According to PBEsol, BaAuO2 (space group P63/mmc) has a lowest optical phonon at the zone centre (negative if imaginary) of 27.18 cm⁻¹.
At the r2SCAN level, tetragonal Hg3SeTe2 (space group I-4m2) (uniaxially strained by -0.75% along [100]) shows a lowest optical phonon at the zone centre (negative if imaginary) of 14.55 cm⁻¹.
At the HSE06+D3(BJ) level, monoclinic As2Se3 (space group C2/m) (uniaxially strained by -3% along [100]) shows a lowest optical phonon at the zone centre (negative if imaginary) of 54.54 cm⁻¹.
According to rVV10, trigonal ZrTi2Se6 (zirconium titanium selenide) (space group P-3m1) has a lowest optical phonon at the zone centre (negative if imaginary) of 23.61 cm⁻¹.
At the r2SCAN level, ZnN6 (space group C2) shows a lowest optical phonon at the zone centre (negative if imaginary) of 54.56 cm⁻¹, a mean electronic relative permittivity of 2.924 and a long-wavelength refractive index (mean over directions) of 1.710.
At the PET-OMAD-S (machine-learned potential) level, Sc2InY2N5 (space group C2/m) shows a lowest optical phonon at the zone centre (negative if imaginary) of 99.49 cm⁻¹, a mean lattice thermal conductivity at 300 K of 6.030 W/(m K) and a mean lattice thermal conductivity at 300 K with a single isotope of each element of 6.032 W/(m K).
According to r2SCAN, tetragonal InAgAt4 (space group I-4) (-0.8% equibiaxial strain in (001)) has a lowest optical phonon at the zone centre (negative if imaginary) of 21.11 cm⁻¹, a mean electronic relative permittivity of 5.020 and a long-wavelength refractive index (mean over directions) of 2.241.
According to r2SCAN, tetragonal GaNbO4 (gallium niobium oxide) (space group I-4) has a lowest optical phonon at the zone centre (negative if imaginary) of 13.57 cm⁻¹, a mean electronic relative permittivity of 2.352, a long-wavelength refractive index (mean over directions) of 1.534 and a birefringence (extraordinary less ordinary index) of 0.000.
According to HISS, hexagonal SrNiP (strontium nickel phosphide) (space group P-6m2) (at the lattice parameters of SrPtP) has a lowest optical phonon at the zone centre (negative if imaginary) of 113.2 cm⁻¹.
At the r2SCAN level, tetragonal LaZn2P2 (lanthanum zinc phosphide) (space group I4/mmm) shows a lowest optical phonon at the zone centre (negative if imaginary) of 81.73 cm⁻¹, a resistivity from phonons at 300 K (in the basal plane) of 41.16 μΩ cm, a resistivity from phonons at 300 K (along c) of 43.12 μΩ cm, an electron-phonon coupling constant λ of 0.349 and an electrons' mean free path at 300 K of 6.162 nm.
At the r2SCAN level, InAl4PSb4 (space group R3m) shows a lowest optical phonon at the zone centre (negative if imaginary) of 32.85 cm⁻¹.
According to r2SCAN, SrBiBS4 (space group C2/m) (-1.2% biaxial strain in the (100) plane) has a lowest optical phonon at the zone centre (negative if imaginary) of 14.49 cm⁻¹, a mean electronic relative permittivity of 6.246 and a long-wavelength refractive index (mean over directions) of 2.499.